DFT results

compound  symmetry  system  theory  remark  result
free-standing h-BN monolayer with an F adatom  -  -  dielectric-dependent range-separated hybrid r2SCAN  -  favored charge state with the Fermi energy at the gap centre -1 e; most positive stable charge state 1 e; minimum stable charge state -1 e
clean Cu(111)  -  C atom (bonded to 2 H and 2 C; one of 2 alike) of intact adsorbed BuOH, θ = 1.14 nm⁻²  r2SCAN ΔSCF on r2SCAN+rVV10 geometries  its lab check passed, but had no case like this; the hole is probably overscreened in this small cell  C 1s core-electron binding energy (CEBE) from EF on a scale anchored to one measured line 284.82 eV
the aqueous cleavage of the Ge-Si bond of GeH(SiH3)2-SiH3 (a cluster model of SiGe) by HF2⁻  -  3 further explicit waters, etchant at 1 mol/L, direct path with no adduct  PBE0-D3(BJ)/SMD//B3LYP-D4  this method missed its lab check  ΔG(separated reactants → reactant complex) at 25 °C 30.9 kJ mol⁻¹; Gibbs energy of the transition state relative to the separated reactants (Si-F forms, Ge-F forms, Ge-Si breaks and H transfer, 25 °C) 175.0 kJ/mol; Gibbs free energy of the product complex relative to the separated reactants at 25 °C 56.1 kJ mol⁻¹
OH-terminated amorphous SiO2 (4.1 OH nm⁻²)  -  reaction Ru(acac)2(CO)2 → Ru(acac)2(CO)* + CO (Ru(acac)2(CO)2 = bis(acetylacetonato)dicarbonylruthenium) at a full inhibitor layer of (dimethylamino)trimethylsilane (bound by SiMe3(NMe2) + H* → SiC3H9* + C2H7N; 2.8 per nm²), in-plane cell area 1.45 nm², pressure of the gas 10 Pa  transition-state theory on ωB97M-V//r2SCAN+rVV10  not checked against measurements; a higher saddle may lie on the way; from a constrained structure, not a true saddle; one patch of a glass that a learned potential made; the separated products may be too high; the slab has a lower form; with estimated vibrations  log10 of the net turnover frequency in s⁻¹ at 150 °C, neglecting competing reactions -24.3; log10 of the net turnover frequency in s⁻¹ at 250 °C, neglecting competing reactions -20.4; log10 of the net turnover frequency in s⁻¹ at 350 °C, neglecting competing reactions -17.8
wurtzite AlN co-doped with Ga (16.7% of cation sites) and La (16.7% of cation sites)  -  relaxed lattice parameters and positions (zero stress), one Al32Ga8La8N48 SQS, no configurational averaging  DFT (LDA)  -  basal-plane static dielectric constant at fixed strain 12.40; static k value along c at fixed strain 14.24
SiF4 adsorbed on H-terminated Si(111), with one H on each top Si atom  -  adsorbed without dissociation, 0.87/nm²  ωB97M-V//r2SCAN+rVV10  not checked against measurements  ΔE_ads (negative means binding) -0.18 eV
non-crystalline In–Ga–Zn oxide with [In]:[Ga]:[Zn] = 1:4:1  -  Ga atom (bonded to 5 O; 2.73 Å from the defect) at interstitial H (charge +1; as a hydroxyl; nearest metals Ga at 2.5 Å, Ga at 2.5 Å, Ga at 2.7 Å, Ga at 2.7 Å and Ga at 2.8 Å)  HSE06 on r2SCAN geometries  such values missed their lab check; a learned potential made the glass  C_Q(⁷¹Ga) 12.2 MHz
NbAl3 (niobium trialuminide)  I4/mmm  D022 structure, in tension along [110], other stresses relaxed  DFT-r2SCAN  -  transverse strain perpendicular to the loading direction and to [001] at 15% tensile strain -1.0 %; transverse strain perpendicular to the loading direction and to [001] at 17.5% tensile strain -1.1 %; transverse strain perpendicular to the loading direction and to [001] at 20% tensile strain -1.2 %; transverse strain perpendicular to the loading direction and to [001] at 22.5% tensile strain -1.3 %; transverse strain perpendicular to the loading direction and to [001] at 25% tensile strain -1.2 %